Computed values

Experimentally, unstrained Mg2Ge (antifluorite, Fm-3m) has a band gap of 0.54 eV (298 K, indirect). MN12-SX gives cubic magnesium germanide (+2% biaxial strain in the (111) plane) a calculated band gap Eg of 0.62 eV.
HSE06 hybrid DFT gives RuI3 (C2/m) a max. atomic spin moment ms of 0.842 μB.
HSE06 hybrid DFT gives Hf4 La1 O14 Y3 (R-3m, #166) (-1.5% biaxial strain in the (0001) plane) (remark: doubtful: two programs disagree under PBEsol) an elastic strain energy of 7.226 meV per atom.
HSE06 hybrid DFT gives Ag3NbS3Se (R3m) a formation enthalpy of -0.58 eV/atom.
rVV10 gives C4H12AuN2O6 (C2/c, #15) a wavenumber of the lowest-lying optical phonon at the Brillouin zone centre (negative if imaginary) of 42.00 cm⁻¹.
DFT (PBEsol) predicts that Bi1 Ca1 O6 P1 (P312, #149) has an electron effective mass m* of 0.45 m₀.
r²SCAN+D3(BJ) gives C4H16B5NO11 (P1, #1) (-1.5% biaxial strain in the (001) plane) (remark: doubtful) a hole conductivity effective mass (directional harmonic mean) of 7.309 m₀.
rev-vdW-DF2 gives Hf2Zr2SSe7 (P3m1) (+3% biaxial strain in the (0001) plane) an elastic strain energy of 17.60 meV per atom and an average in-plane stress (σxx + σyy)/2 (tensile > 0) of 3.676 GPa.
GLLB-SC gives ordered Si0.5Sn0.5 (P3m1, #156) a hole conductivity effective mass (directional harmonic mean) of 0.138 m₀.
r²SCAN+D3(BJ) predicts that C6H6 (Pbca) (+2.25% biaxial strain in the (010) plane, other dimensions held) has a hole conductivity effective mass (directional harmonic mean) of 2.524 m₀, an elastic strain energy of 0.532 meV per atom and an average in-plane stress (σxx + σyy)/2 (tensile > 0) of 0.384 GPa.
MACE-MPA-0 (machine-learned potential) predicts that In1 Te2 Tm1 (R-3m, #166) has a Hill-averaged shear modulus GH of 18.94 GPa, a polycrystalline Young's modulus (Hill) of 45.98 GPa, an elastic stiffness coefficient c11 of 53.78 GPa, an elastic stiffness coefficient c12 of 9.21 GPa, an elastic stiffness coefficient c13 of 15.32 GPa and an elastic stiffness coefficient c33 of 54.16 GPa.
SevenNet-0+D3(BJ) (machine-learned potential) gives K2 La1 O4 Y1 (P2/m, #10) a Hill-averaged shear modulus GH of 38.71 GPa, a polycrystalline Young's modulus (Hill) of 99.58 GPa, a ν (Hill average) of 0.286, a longitudinal sound speed in the polycrystalline material of 5.386 km/s, a transverse wave speed cT in a polycrystalline solid of 2.947 km/s and a Debye temperature from elastic wave velocities of 378.8 K.